Simulation summary

When substitutional W on the Hf site neighboring substitutional Si on the Hf site in monoclinic hafnium oxide (charge +1, spin 1/2, about C1 symmetry, nucleus: Hf with 7 O at 2.04 to 2.25 Å, 3.42 Å from the atom with the most spin) is calculated with PBEsol on HSE06 geometries, the net spin on the atom (in its Voronoi cell) is 0.011 electrons. When substitutional Sc on the Si site neighboring substitutional Cl on the C site in 4H-silicon carbide (4H polytype, charge +1, spin 1/2, on the quasi-cubic site of C and the quasi-cubic site of Si, about Cs symmetry, nucleus: Cl with 3 Si at 2.24 to 2.53 Å and 1 Sc at 2.49 Å, part of the defect, 2.53 Å from the atom with the most spin) is calculated with HSE, the net spin on the atom (in its Voronoi cell) is 0.024 electrons, the net s spin on the atom (in its PAW sphere) is 0.008 electrons, the net p spin on the atom (in its PAW sphere) is 0.004 electrons and the net d spin on the atom (in its PAW sphere) is 0.003 electrons.